First-principles data

Q: What does optB88-vdW//rev-vdW-DF2 give for the reaction CH3NH* → CH2NH* + H* on Si-terminated ZrSi2(021) (axes c < a < b) (remark: the same calculation in rev-vdW-DF2 missed its lab check)?
A: The activation barrier from the adsorbed reactant is 1.47 eV.

Task: estimate the B3LYP-D4/C-PCM result for the first transition state in the aqueous cleavage of the Si-N bond of Si(NHSiH3)2(OH)-NHSiH3 (a cluster model of silicon nitride) by HCl (3 further explicit waters, etchant at 1 mol/L, its parts already together, associative path; at this point: Si-Cl forms).
Answer: Si-N distance (bond to the leaving group) 1.903 Å, magnitude of the imaginary frequency 57 cm-1, Si-Cl distance (forming bond) 2.702 Å and angle between the forming bond and the bond to the leaving group 177 degrees

Task: estimate the RPBE at r²SCAN's lattice result for the H_i defect in AlAs (charge +1, Cs but nearly C3v symmetry, local vibrational mode: the highest of 6, mainly a stretch of As-H) (remark: rough, as the stretch pulls hard on its neighbours).
Answer: harmonic wavenumber (64-site cell, one k-point) 1992 cm-1

Task: estimate the r²SCAN+rVV10 result for the band of the bend of OH bonded to Hf and Si (one mode per cell) at the reacting site after the step O-HfCl3* + H2S → O-HfCl2(SH)* + HCl (earlier: HfCl4 binds at O-H and loses Cl as HCl) on α-cristobalite SiO2(101) with 4.9 single silanols per nm² (1.6 nm² cell) (remark: such values missed their lab check in r2SCAN+rVV10; the product may have lower forms).
Answer: harmonic wavenumber 1101 cm-1

Q: What does r²SCAN+rVV10 give for a Ruddlesden-Popper Sr2TiO4 supercell (4 f.u.) in which Ba replaces 2 of the Sr atoms (lowest arrangement found, stress-free, space group Pmma, the ideal Ruddlesden-Popper cell's axes a ≤ b) (remark: not checked against measurements)?
A: The lattice constant a is 3.907 Å, the lattice constant b is 3.907 Å, the lattice constant c is 12.751 Å, the volume per formula unit is 97.32 Å³ and the mean bond angle at the anions that join octahedra is 179.1 degrees.

Task: estimate the ωB97X-D3(BJ) result for the transition state of the gas-phase ligand exchange Ru(C2H5)Cp(CO)2 + AlCl3 → RuCpCl(CO)2 + Al(C2H5)Cl2 (singlet path).
Answer: Al-C distance (forming bond) 1.96 Å and Al-C Mayer bond order (forming bond) 0.94

Task: estimate the DFT (LDA) result for monoclinic (P21/c) ZrO2 with Tb on 6.25% of the cation sites and compensating vacancies on 1.56% of the O sites (stress-free, one quasi-random Zr30Tb2O63 cell).
Answer: mean static permittivity (at fixed strain) 19.1, lowest principal static permittivity (at fixed strain) 16.1, middle principal static permittivity (at fixed strain) 19.7 and highest principal static permittivity (at fixed strain) 21.5

Q: What does transition-state theory on r²SCAN+rVV10 give for the etch step *WF2 + *F → WF3(g) (the W is an adatom, and takes F from the terrace) on W(110) with 0.9 F/nm² on the terrace (1.13 nm² surface cell) (remark: not checked against measurements; a higher saddle may lie on the way; the products lie above the transition state)?
A: The log10 of the rate constant of crossing the barrier in s⁻¹ (25 °C) is -0.3, the log10 of the rate constant of crossing the barrier in s⁻¹ (250 °C) is 5.4 and the log10 of the rate constant of crossing the barrier in s⁻¹ (600 °C) is 8.5.

Task: estimate the ωB97M-V//r²SCAN+rVV10 result for the reaction C4H12NOSi* + H* → C4H13NOSi at a full inhibitor layer of bis(dimethylamino)dimethylsilane (bound by SiMe2(NMe2)2 + H* → SiC4H12N* + C2H7N; 2.3 per nm²) on hydroxylated m-ZrO2(-111) with 4.5 × 10¹⁴ bridging OH/cm² (1.33 nm² supercell) (remark: r2SCAN+rVV10 missed its lab check on layers' densities and losses).
Answer: activation barrier 0.86 eV, reaction energy (to the adsorbed products) 0.81 eV, reaction energy (to the separated products) 2.74 eV and desorption energy of the gaseous product 1.92 eV

Task: estimate the transition-state theory with Eckart tunneling on ωB97M-V//ωB97X-D3(BJ) result for the gas-phase reaction Ru(dmbd)(CO)2 + Si(OH)(NH2)3 → RuH(OSi(NH2)3)(dmbd)(CO)2 (second reactant: a molecular model of a silanol on nitride; surface modeled: silicon nitride; dmbd: 2,3-dimethylbutadiene) (remark: not checked against measurements; part of the path wasn't followed, so the barrier may be higher).
Answer: log10 of the rate constant in cm³ molecule⁻¹ s⁻¹ (100 °C, high-pressure limit) -26.9, log10 of the rate constant in cm³ molecule⁻¹ s⁻¹ (200 °C, high-pressure limit) -24.9, log10 of the rate constant in cm³ molecule⁻¹ s⁻¹ (300 °C, high-pressure limit) -23.4 and log10 of the rate constant in cm³ molecule⁻¹ s⁻¹ (400 °C, high-pressure limit) -22.4

Q: What does r²SCAN-D4//ωB97X-D3(BJ) give for gaseous SnH2Cl (name: chlorodihydridotin) (remark: not checked against measurements)?
A: The vertical ionization energy is 8.80 eV, the adiabatic ionization energy is 7.95 eV, the vertical electron affinity is 1.77 eV, the adiabatic electron affinity is 2.48 eV and the anion vertical detachment energy is 2.90 eV.

Q: What does PBEsol on r²SCAN+rVV10 geometries give for an anatase TiO2 supercell of 8 formula units with 2 Ti replaced by Mg and 2 O vacancies (lowest-energy configuration found, zero stress, space group P21, axes of the ideal anatase cell with a ≤ b) (remark: not checked against measurements; the anatase cell is probably only metastable; the anatase cell is partly reconstructed)?
A: The mean Born effective charge of Ti along a is 5.00 e, the mean Born effective charge of Ti along b is 5.08 e, the mean Born effective charge of Ti along c is 5.44 e, the mean Born effective charge of Mg along a is 2.26 e, the mean Born effective charge of Mg along b is 2.16 e and the mean Born effective charge of Mg along c is 2.42 e.

Q: What does PBE0-D3(BJ)//ωB97X-D3(BJ) give for the gas-phase dissociative electron attachment e⁻ + MoCp(NH2)2 → Mo(NH2)2 + Cp⁻ (remark: not checked against measurements; a ground state's spin is unsure)?
A: The thermochemical threshold energy at 0 K is 1.60 eV.

Q: What does rev-vdW-DF2 give for SiH3I(a) → SiH3(a) + I(a) on the Si-terminated (111) face of TiSi2, Strukturbericht C54 (remark: this method missed its lab check; a pose with a barely broken bond is lower; it probably has a faster way to split)?
A: The activation barrier from the adsorbed reactant is 0.25 eV.

Task: estimate the harmonic transition-state theory on RPBE//rev-vdW-DF2 result for the H-transfer step from adsorbed CH3CHCHCH2 to the Ru(0001) surface, CH3CHCHCH2* → CH2CHCHCH2* + H*.
Answer: log10 of the forward rate constant in s⁻¹ (200 °C) 9.0, log10 of the forward rate constant in s⁻¹ (300 °C) 9.6, log10 of the forward rate constant in s⁻¹ (400 °C) 10.0 and log10 of the backward rate constant in s⁻¹ (300 °C, per site at unit coverages) 7.2

Q: What does rev-vdW-DF2 give for Al(N(CH3)2)F2 bound to the Al termination of γ-TiAl(110)?
A: The shortest bond from adsorbate Al to surface Al is 2.77 Å, the shortest bond from adsorbate Al to surface Ti is 2.80 Å, the shortest bond from adsorbate N to surface Al is 2.01 Å, the shortest bond from adsorbate F to surface Al is 1.89 Å, the Al-N bond length within the adsorbate is 1.97 Å and the C-N bond length within the adsorbate is 1.48 Å.

Task: estimate the HSE06 on r²SCAN geometries result for Ge-site-doped SiGe (F-43m) with 7.3×10²⁰ Ga atoms per cm³ (3.12% of that sublattice) (non-SOC calculation, ordered alloy host at its undoped r2SCAN lattice constants, periodic neutral impurity array) (remark: not checked against measurements).
Answer: Fermi level below the valence band edge (undoped host with as many holes in rigid bands) 0.291 eV and density of states at the Fermi level (undoped host with as many holes in rigid bands) 4e+21 per eV per cm³

Task: estimate the DFT (r2SCAN) result for the N_i defect in 4H-SiC (net spin moment: 1 μB for charge +2, 0 μB for charge +1) (remark: one charge would lose its carrier to a band).
Answer: mass-weighted displacement ΔQ between the charge states (+2/+1) 0.84 amu^½ Å and largest displacement of an atom between the charge states (+2/+1) 0.07 Å

Q: What does r²SCAN-D4//PBE0-D3(BJ) give for the gas-phase reaction Ge(NEtMe)2 → Ge(NEtMe) + NEtMe (remark: not checked against measurements)?
A: The bond dissociation enthalpy at 298 K is 264.6 kJ/mol.

Q: What does rev-vdW-DF2 give for MoO2I* on C-precovered Mo(110), 8.9 C nm⁻² (surface cell area 1.12 nm²) (remark: the surface itself rearranges; the layer rearranges into a higher form than its reference, and a lower one may exist; the layer has a lower arrangement that the search missed; may include a further rebuilding of the surface)?
A: The shortest bond from adsorbate Mo to surface Mo is 2.52 Å, the shortest bond from adsorbate I to surface Mo is 2.82 Å, the shortest bond from adsorbate O to surface Mo is 1.87 Å, the Mo-I bond length within the adsorbate is 2.97 Å and the longest Mo-O bond length within the adsorbate is 2.03 Å.

Q: What does ωB97M-V//ωB97X-D3(BJ) give for the gas-phase ion-pair formation e⁻ + RhCp(PF3) → RhCp⁺ + PF3⁻ + e⁻ (remark: not checked against measurements; a ground state's spin is unsure)?
A: The thermochemical threshold energy at 0 K is 8.68 eV.

Task: estimate the DFT (r2SCAN) result for NiSi (MnP-type) (011) twin GB with F interstitials (segregant areal density 3.01 nm^-2).
Answer: shortest F-Si distance 1.63 Å, shortest F-Ni distance 2.06 Å, Bader charge of the F solute -0.92 e and expansion normal to the boundary, relative to the clean one 0.55 Å

Q: What does DFT-PBEsol give for cation-deficient wurtzite Al0.75Sc0.25N with 4.17% of cation sites vacant to compensate Hf on 12.5% of cation sites (zero stress, single Al28Sc12Hf6N48 SQS, monodomain state) (remark: not checked against measurements)?
A: The elastic constant C11 is 271 GPa, the elastic constant C12 is 157 GPa, the elastic constant C13 is 126 GPa, the elastic constant C33 is 165 GPa and the elastic constant C44 is 107 GPa.

Q: What does rev-vdW-DF2 give for NH2 adsorbed on Ni(111) (surface cell area 0.85 nm²)?
A: The work function (1.2 per nm²) is 4.79 eV, the mean Bader charge per adsorbate (1.2 per nm²) is -0.33 e, the work function (2.4 per nm²) is 4.31 eV, the mean Bader charge per adsorbate (2.4 per nm²) is -0.34 e, the work function (3.5 per nm²) is 3.89 eV and the mean Bader charge per adsorbate (3.5 per nm²) is -0.36 e.

Q: What does HSE06-D3(BJ)//r²SCAN+rVV10 give for the reaction Cl* + H* → HCl(g) (recombinative desorption) at the two atoms of one dimer (Si-Cl and Si-H) on Si(001)-(2×1):H with one Sn atom immediately below the reaction site, which is itself not part of the H coverage (2.36 nm² surface cell) (remark: not checked against measurements)?
A: The reaction energy (to the separated products) is 2.93 eV.

Task: estimate the CCSD(T)//ωB97X-D3(BJ) result for the vapor-phase ligand metathesis of NbCl5 with BH3 giving NbHCl4 and BH2Cl (remark: not checked against measurements).
Answer: reaction enthalpy at 298 K 3.3 kJ/mol

Task: estimate the r²SCAN + T-matrix and Boltzmann transport result for Ir on Al's site in wurtzite AlN [P63mc] (charge +2, no free-carrier scattering, 1e20 defects/cm³, 300 K, relaxation-time approximation) (remark: this method missed its lab check on dopants that give free carriers; the defect's scattering is probably a little low).
Answer: phonon frequency (below which 50% of the heat is carried) 6.7 THz and phonon mean free path (below which 50% of the heat is carried) 50 nm

Task: estimate the scalar-relativistic CCSD(T) result for a neutral Pd atom interacting with a neutral Cs atom in vacuum (lowest state found, E(AB) − E(A) − E(B)) (remark: not checked against measurements).
Answer: interaction energy (0.45 Å apart) 4670.9 eV, interaction energy (0.5 Å apart) 3467.8 eV, interaction energy (0.6 Å apart) 1962.4 eV, interaction energy (0.9 Å apart) 449.9 eV, interaction energy (1 Å apart) 283.3 eV and interaction energy (1.1 Å apart) 177.9 eV

Task: estimate the rev-vdW-DF2 result for an ordered monolayer of the alcohol C8H18O (R-OH → RO* + H*, R = octyl, H* on a surface anion) on bare anatase TiO2(101) (3.45 molecules per nm², 2 per cell) (remark: this kind of calculation missed its lab check; protons moved, so the layer isn't quite the equation's product).
Answer: monolayer thickness (from the uncoated surface's top atom to the molecules', not counting H) 7.5 Å

Q: What does PBEsol ΔSCF on HSE06 geometries give for an O atom (bonded to 2 Si at 1.63 to 1.66 Å with an angle of 141°; 2.9 Å from the defect's centre; 0.7 Å into the Si from the interface) at interstitial H (charge 0; spin moment 1 μB; 0.1 Å into the Si from the interface) in a stack of SiO2/Si(001) stack (structure 2) (remark: atoms' shifts narrowly missed their lab check; one small model of the interface; the mean of any spin-split line; includes this model's interface dipole)?
A: The core-level O 1s binding-energy shift (relative to the mean line inside the amorphous SiO2 without the defect) is -1.25 eV.

Task: estimate the ωB97M-V//ωB97X-D3(BJ) result for gaseous Mo(CO) (name: carbonylmolybdenum) (remark: not checked against measurements; a ground state's spin is unsure; spin-contaminated).
Answer: adiabatic electron affinity 0.87 eV and anion vertical detachment energy 0.90 eV

Task: estimate the DLPNO-CCSD(T)/CBS//B3LYP-D4 plus ωB97M-V/SMD solvation result for Si–Si bond rupture in aqueous medium with F⁻ as the etching species (silicon represented by the cluster SiH2(SiH3)–SiH3) (1 further explicit water, etchant at 1 mol/L, associative path) (remark: this method missed its lab check; the change with temperature is unreliable; rough, as its top isn't a saddle; with so few waters the separated reactants lie too high, so the etchant seems too reactive).
Answer: log10 of the Eyring rate per bond in s⁻¹ (80 °C, 1 mol/L of etchant) 2.4